Computed values

- manganese(II) arsenate (Mn3(AsO4)2) in I-4, temperature: 300: Boltzmann equation in the hybrid HSE06 (remark: without scattering by spins) mean lattice thermal conductivity in HSE06 at 300 K 1.42 W/(m K), lattice thermal conductivity in its worst direction at 300 K by the Boltzmann equation in HSE06 0.97 W/(m K), ratio of the best direction's lattice thermal conductivity to the worst's at 300 K by the Boltzmann equation in HSE06 1.68